formula; space group; case; functional; remark; result
monoclinic HfO2; P21/c; Lu on Hf's site next to N on O's site; HSE; -; "metastable (−1/0) level relative to the valence band maximum 2.07 eV; metastable (−1/0) level's depth below the conduction band minimum 3.62 eV; metastable (−2/−1) level relative to the valence band maximum 1.88 eV; metastable (−2/−1) level's depth below the conduction band minimum 3.81 eV"
HfZrO4; Pc; Ga on Hf's site next to a vacancy of O, an ordered alloy; HSE; -; "metastable (0/+1) level relative to the valence band maximum 4.13 eV; metastable (0/+1) level's depth below the conduction band minimum 1.45 eV; metastable (−1/0) level relative to the valence band maximum 3.32 eV; metastable (−1/0) level's depth below the conduction band minimum 2.26 eV"
baddeleyite (ZrO₂); -; Zr-site Al next to Zr-site Sc; HSE; -; "metastable (−2/−1) level relative to the valence band maximum 1.22 eV; metastable (−2/−1) level's depth below the conduction band minimum 3.99 eV"
theta-Al₂O₃; -; O monovacancy next to interstitial H; r²SCAN; -; metastable (−1/0) level relative to the valence band maximum 4.52 eV
beta-Ga2O3; C2/m; C on O's site next to Hf on Ga's site; r²SCAN; "C_O–Hf_Ga(+5) may not be converged; the host may rearrange around C_O–Hf_Ga(+5)"; metastable (+4/+5) level relative to the valence band maximum 0.92 eV
rutile SnO2; P42/mnm; vacancy of O next to interstitial H; HSE; -; "metastable (+2/+3) level relative to the valence band maximum 2.11 eV; metastable (+2/+3) level's depth below the conduction band minimum 0.73 eV"
2H-AlN; -; Al-site Mg next to an Al monovacancy; r²SCAN; Mg_Al–v_Al can rearrange into a lower defect; metastable (0/+1) level relative to the valence band maximum -0.09 eV